Computed values

With PBEsol, we obtain for a neutral Ta-on-Nb antisite in TiTa2NbC3 (R3m) (28-atom cell, from the pure elements) a formation energy E_f of 0.00 eV.

With HSE06, we obtain for a neutral vacant yttrium site (Va_{Y}) in BaYSe2F (No. 123) (30-atom cell, chemical potentials of the pure elements) (remark: doubtful: it includes the strain energy of another functional's geometry) a formation energy E_f of 10.46 eV.

Calculations on a neutral cobalt antisite on the silicon site (Co_{Si}) in Y3CoAl3Si2 (No. 157) (27-atom cell, chemical potentials of the pure elements) with vdW-DF-cx (remark: doubtful: it includes the strain energy of another functional's geometry) yield a formation energy E_f of 1.50 eV.

Calculations on a neutral vacant iridium site (Va_{Ir}) (site 2 of 3) in La2VIr4Si3 (No. 115) (30-atom cell, chemical potentials of the pure elements) with PET-OMat-S (machine-learned potential) yield a formation energy E_f of 2.56 eV.

Calculations on a neutral vacant sulfur site (Va_{S}) (next to 1 S and 1 V) in VSnS4 (No. 14) (24-atom cell, chemical potentials of the pure elements) with PBEsol yield a formation energy E_f of 0.15 eV.

Calculations on a neutral nickel antisite on the copper site (Ni_{Cu}) in Pd6NiCu (No. 123) (32-atom cell, chemical potentials of the pure elements) with PBEsol yield a formation energy E_f of 0.39 eV.

With HSE06, we obtain for the neutral boron interstitial (B_{i}) in perovskite LiNiH3 (40-atom cell, chemical potentials of the pure elements) (remark: doubtful: it includes the strain energy of another functional's geometry) a formation energy E_f of 2.83 eV.

Calculations on a neutral vanadium antisite on the chromium site (next to 2 Cr and 6 V) in V3Cr5 (No. 229) (32-atom supercell, Cr-rich conditions) with r2SCAN yield a formation energy E_f of -0.33 eV.

With PET-OMAD-S (machine-learned potential), we obtain for a neutral vacant gallium site (Va_{Ga}) (7-fold site) in Ba4Ga2O (No. 11) (28-atom cell, chemical potentials of the pure elements) a formation energy E_f of 1.25 eV.

With r2SCAN, we obtain for a neutral O vacancy (next to 3 Ge and 1 Mg) in Mg2Ge3O8 (P63mc) (26-atom cell, from the pure elements) a formation energy E_f of 5.74 eV.

Calculations on a neutral Cu-on-N antisite in Zr4CuC2N (R-3m) (32-atom cell, from the pure elements) with HSE06 (remark: doubtful: it includes the strain energy of another functional's geometry) yield a formation energy E_f of 5.40 eV.

Calculations on a neutral cobalt antisite on the magnesium site (Co_{Mg}) (next to 12 Co, 3 Mg and 1 Nb) in Mg3NbCo8 (No. 156) (36-atom cell, chemical potentials of the pure elements) with PET-OMat-S (machine-learned potential) yield a formation energy E_f of 0.70 eV.

Calculations on a neutral vacant palladium site (Va_{Pd}) in ZrCo4Pd (No. 216) (24-atom cell, chemical potentials of the pure elements) with PBEsol yield a formation energy E_f of 2.67 eV.

With r2SCAN, we obtain for a neutral vacant iodine site (Va_{I}) in LiIO3 (No. 143) (30-atom cell, chemical potentials of the pure elements) a formation energy E_f of 7.12 eV.

Calculations on a neutral vacant nitrogen site (Va_{N}) (site 2 of 3) in Ga6N3P2As (No. 6) (24-atom cell, chemical potentials of the pure elements) with PBEsol yield a formation energy E_f of 2.18 eV.

With HSE06, we obtain for a neutral Ni vacancy (6-fold site) in La2Ni3Ga2 (P21/m) (28-atom cell, from the pure elements) (remark: doubtful: it includes the strain energy of another functional's geometry) a formation energy E_f of 1.00 eV.